Simulation summary

Calculations on one P atom captured by the Si monovacancy in zirconium disilicide in Cmcm (minimum-energy V_Si site, local environment of P: 2 Si, 6 Zr) with r2SCAN yield a nearest P–Si separation of 2.39 Å, a nearest P–Zr separation of 2.71 Å and a distance from P to the nearest ideal Si lattice site (vacant) of 0.07 Å. Calculations on P diffusing interstitially in niobium disilicide in P6222 (P kick-out mechanism on the Si sublattice, rate-limiting saddle for [001] diffusion, 4 Si and 5 Nb around P, host Si relaxed off-site) with r2SCAN yield a nearest P–Si separation of 2.26 Å, a nearest P–Nb separation of 2.54 Å and a distance from P to the nearest ideal Si lattice site (vacant) of 0.30 Å.